Crystal  Space group  Method  Result
tetragonal FeCoRh6  P4/mmm  r2SCAN  Fe 3d partial density of states at the Fermi level per eV per Fe atom 0.35; Co 3d partial density of states at the Fermi level per eV per Co atom 0.68; Rh 4d partial density of states at the Fermi level per eV per Rh atom 0.82
tetragonal Sr2Au3ZnSn4  P-4m2  r2SCAN  bare Drude plasma energy 4.89 eV; lowest unscreened intraband plasma energy over electric-field directions 3.84 eV; lowest plasmon energy 12.00 eV; opaque-surface solar absorptance α_sol 41 %; visible transmittance T_vis at a film thickness of 10 nm 27 %; width of the hyperbolic region 0.00 eV